First-principles data

crystal & method & remark & electronic permittivity of the film along the normal \\
\hline
Fm-3m CaF2(111) on Im-3m Fe(111) & r²SCAN+rVV10 & this method missed its lab check & 2.21 \\